rev-vdW-DF2 predicts that CdSiAs2 [P3m1] (using the PbSiAs2 cell parameters) has an average DOS within approximately ±0.2 eV of the Fermi level of 0.356 states/eV per atom and an avg. Fermi velocity v_F of 2.877 10⁵ m/s.

DFT-PBEsol gives ordered InGa0.5Al0.5S3 [P-6m2] (at 1 GPa) a volume strain ε_V of -1.169 %.